clean TiN(100) surface, Mo(CO)6 adsorbed on a full inhibitor layer of methanesulfonic acid (bound by MeSO3H → CH3SO3* + ½ H2; 5.6 per nm²), less one molecule per cell,, 1.78 nm² cell / r2SCAN+rVV10 / shortest distance from the molecule's O to the surface's Ti: 3.55 Å / z-position of the precursor Mo relative to the top heavy atom of the undisturbed layer: 2.2 Å / net Bader charge of the adsorbed molecule: -0.02 e